DFT results

clean (0001)-oriented α-Al₂O₃ surface, Si atom (bonded to 2 H, and to O and Al of the surface) of intact adsorbed SiH2, adsorption density 0.73 nm⁻²; r2SCAN+rVV10 (remark: at best metastable, as a reacted form is lower); silicon–hydrogen bond length 1.49 angstrom; adsorbate–surface Si–O bond length 1.81 angstrom; adsorbate–surface Si–Al bond length 2.32 angstrom; height along the surface normal, measured from the adsorbate-free slab's topmost heavy atom 1.8 angstrom